CF₃C(O)O(a) → CF₃CO(a) + O(a) on the Ru(0001) facet was studied in rev-vdW-DF2 (remark: this method missed its lab check), where its activation energy from the adsorbed reactant equals 0.72 eV.
Within RPBE//rev-vdW-DF2, the reaction cyclo[CCHCHCHCH]* → cyclo[CCCHCHCH]* + H* on Mo(111) is found to have an activation energy from the adsorbed reactant of 0.62 eV.